Computed values

HSE06 ΔSCF on r2SCAN+rVV10 geometries predicts that a Br atom (bonded to H, and to Hf of the surface) of intact adsorbed HBr on monoclinic HfO$_{2}$(001) after fluorination, with 7.6 F atoms/nm² in bridge sites (coverage 0.95 per nm²) (remark: not checked against measurements; one of several forms of this termination; the surface is metastable, as it has a lower form; at best metastable, as a reacted form is lower) has a core-level Br 3d5/2 binding-energy shift (relative to Br bonded to H in gaseous HBr) of -0.34 eV.